Computed values

TiGe2 (titanium digermanide) in P6222, hexagonal; DFT-PBEsol (remark: without LO-TO splitting); highest optical phonon frequency at Γ: 279 cm⁻¹
Cs2Ca2SbBi in P4mm; PBEsol+D3(BJ) (remark: doubtful); direction-averaged hole mass mh (harmonic mean): 2.768 m_0
Al2AsSb in C222; DFT-PBEsol (remark: without LO-TO splitting); highest optical phonon frequency at Γ: 360 cm⁻¹
Fr2ScInI6 in Fm-3m, cubic, in the Fr2YInI6 lattice; DFT-PBEsol; direction-averaged optical dielectric constant: 4.652; directionally averaged long-wavelength refractive index: 2.157; double refraction (ne − no): 0.000
La2PdSi3 in C2; DFT (LDA); calculated VBM–CBM gap: 0.00 eV
PdAuIn4 in P4/mmm, tetragonal; HSEsol; electronic density of states near the Fermi level (within about 0.2 eV): 0.283 states/eV per atom; polycrystalline shear modulus in the Voigt-Reuss-Hill approximation: 35.60 GPa; Hill-averaged Young's modulus: 94.44 GPa; single-crystal elastic constant C11: 139.2 GPa; single-crystal elastic constant C12: 64.37 GPa; single-crystal elastic constant C13: 69.92 GPa
Cu3Au-type MnPt3, (111) plane strained biaxially by +1%; PBEsol+SOC; calculated VBM–CBM gap: 0.00 eV
SrLaAgIn in F-43m, cubic; DFT-PBEsol; resistivity ρ at 300 K: 50.1 μΩ·cm